Relaxed structures from a DFT study of the aqueous cleavage of the Si-H bond of SiH2(NH2)-H (a cluster model of hydrogen-rich nitride or polysilazane) by HF; 3 further explicit waters

They can include metastable forms and fragments. Learned potentials proposed many of the starting structures.

The reactants' complex (1 F, 12 H, 1 N, 3 O and 1 Si atoms, singlet), relaxed in B3LYP-D4 in a continuum of water:
18
pbc="F F F"
N -0.666 -1.107 -0.214
Si -0.584 -0.705 -1.983
H 0.551 0.225 -2.124
F -0.89 1.061 1.19
O 1.557 0.782 2.023
O 1.858 -1.706 0.925
O -1.14 2.872 -0.681
H -1.399 -1.791 0.014
H -0.84 -0.226 0.383
H -1.876 -0.086 -2.335
H -0.36 -1.974 -2.702
H 0.606 0.939 1.758
H 1.86 -0.813 1.356
H 1.56 0.798 2.992
H 2.591 -1.685 0.292
H 0.245 -1.49 0.142
H -1.064 2.194 0.042
H -2.009 2.713 -1.078

The products' complex (1 F, 12 H, 1 N, 3 O and 1 Si atoms, singlet), relaxed in B3LYP-D4 in a continuum of water:
18
pbc="F F F"
N -2.782 0.142 -1.172
Si -0.918 -0.612 -0.922
H 0.309 0.205 2.307
F 0.665 -1.315 -0.725
O -0.439 0.949 -0.612
O 2.151 1.605 0.1
O 2.87 -0.967 0.806
H -3.455 -0.597 -1.402
H -3.131 0.609 -0.329
H -1.482 -1.438 0.173
H -1.007 -1.087 -2.323
H 2.117 2.209 0.858
H 0.505 1.113 -0.374
H 2.056 -1.227 0.325
H 0.159 0.012 3.027
H 2.697 -1.191 1.733
H -2.828 0.829 -1.931
H 2.513 0.761 0.461

An intermediate (1 F, 12 H, 1 N, 3 O and 1 Si atoms, singlet), relaxed in B3LYP-D4 in a continuum of water:
18
pbc="F F F"
N 0.476 0.444 -2.286
Si 1.531 0.03 -0.603
H 2.778 0.112 -1.399
F 2.403 -0.331 0.89
O -2.218 0.305 -1.077
O -1.8 0.022 1.644
O 0.592 -0.593 2.896
H -0.529 0.456 -2.044
H 0.709 1.356 -2.692
H 0.787 -1.249 -0.542
H 0.949 1.265 -0.027
H -2.45 -0.592 2.019
H -0.943 -0.226 2.07
H -2.769 1.098 -1.151
H 0.6 -1.512 3.205
H -2.041 0.21 -0.11
H 0.609 -0.253 -3.025
H 1.317 -0.543 2.234

An intermediate (1 F, 12 H, 1 N, 3 O and 1 Si atoms, singlet), relaxed in B3LYP-D4 in a continuum of water:
18
pbc="F F F"
N -1.89 1.006 -0.076
Si -0.721 1.201 1.246
H 0.412 1.551 0.148
F -1.971 0.807 2.428
O -1.139 -1.197 -1.515
O 1.176 -0.199 -1.308
O 2.736 -1.744 0.048
H -1.542 -0.465 -0.94
H -2.874 1.023 0.194
H 0.074 0.015 1.693
H -0.46 2.507 1.927
H 0.278 -0.714 -1.453
H 1.806 -0.801 -0.771
H -1.251 -2.021 -1.016
H 0.918 0.582 -0.696
H -1.757 1.625 -0.876
H 2.535 -1.68 0.996
H 3.672 -1.496 -0.028

An intermediate (1 F, 12 H, 1 N, 3 O and 1 Si atoms, singlet), relaxed in B3LYP-D4 in a continuum of water:
18
pbc="F F F"
N -2.283 0.807 0.689
Si -0.369 1.32 0.438
H 1.083 1.356 0.027
F -0.088 -0.189 1.261
O 1.521 -1.853 -1.578
O 2.101 -1.756 1.102
O -0.614 -0.175 -1.347
H -2.586 0.148 -0.034
H -2.89 1.63 0.621
H -0.384 2.211 1.648
H -0.866 2.271 -0.626
H 1.354 -1.135 1.251
H 1.852 -1.855 -0.646
H 2.236 -1.456 -2.099
H 2.897 -1.252 1.331
H 0.174 -0.77 -1.463
H -2.466 0.364 1.594
H -0.67 0.335 -2.169
